Q: What does r2SCAN meta-GGA give for Ag2PdIrF8 (P-1)?
A: The EFG tensor eigenvalue Vzz for Ir is -23.5 ×10²¹ V/m², the EFG asymmetry (Ir) is 0.31, the absolute value of the nuclear quadrupole coupling constant of iridium is 463 MHz and the highest-frequency Ir NQR line is 235 MHz.

Task: estimate the r2SCAN meta-GGA result for monoclinic Co1 Ir2 La8 Ru1 (P2/m).
Answer: EFG tensor eigenvalue Vzz for Ir -11.2 ×10²¹ V/m², EFG asymmetry (Ir) 0.96, absolute value of the nuclear quadrupole coupling constant of iridium 221 MHz and highest-frequency Ir NQR line 126 MHz

Task: estimate the r2SCAN meta-GGA result for tetragonal Au1 Cu1 P1 Sr1 (P4/nmm).
Answer: EFG tensor eigenvalue Vzz for Au 39.8 ×10²¹ V/m², EFG asymmetry (Au) 0.00, absolute value of the nuclear quadrupole coupling constant of gold 526 MHz and highest-frequency Au NQR line 263 MHz

Task: estimate the r2SCAN meta-GGA result for monoclinic Ca1 Ge2 Pt2 (C2/m).
Answer: EFG tensor eigenvalue Vzz for Pt 14.0 ×10²¹ V/m² and EFG asymmetry (Pt) 0.21

Q: What does r2SCAN meta-GGA give for pyrite iridium ditelluride?
A: The EFG tensor eigenvalue Vzz for Ir is -3.45 ×10²¹ V/m², the EFG asymmetry (Ir) is 0.00, the absolute value of the nuclear quadrupole coupling constant of iridium is 68.2 MHz and the highest-frequency Ir NQR line is 34.1 MHz.

Task: estimate the r2SCAN meta-GGA result for orthorhombic Ag2 La3 Pt1 (Cmmm).
Answer: EFG tensor eigenvalue Vzz for Pt -5.00 ×10²¹ V/m² and EFG asymmetry (Pt) 0.17

Q: What does r2SCAN meta-GGA give for tetragonal Ir1 Rh3 Si4 Y2 (P-4m2)?
A: The EFG tensor eigenvalue Vzz for Ir is 9.12 ×10²¹ V/m², the EFG asymmetry (Ir) is 0.00, the absolute value of the nuclear quadrupole coupling constant of iridium is 180 MHz and the highest-frequency Ir NQR line is 90.0 MHz.

Task: estimate the r2SCAN meta-GGA result for monoclinic Ge2 Ir1 Pd1 (P21/m).
Answer: EFG tensor eigenvalue Vzz for Ir 11.5 ×10²¹ V/m², EFG asymmetry (Ir) 0.92, absolute value of the nuclear quadrupole coupling constant of iridium 227 MHz and highest-frequency Ir NQR line 128 MHz